DFT results

CHfNNb (P4/mmm, tetragonal) by PBE+rVV10L -> DOS near EF (about ±0.2 eV) 0.370 states/eV per atom, mean Fermi velocity ⟨vF⟩ 7.609 10⁵ m/s
In4Li5 (P-3m1, trigonal), +2.4% uniaxial strain along [11-20], other dimensions held by DFT-PBEsol -> DOS near EF (about ±0.2 eV) 0.173 states/eV per atom, strain energy per atom 2.553 meV/atom, uniaxial stress σ (positive in tension) 1.967 GPa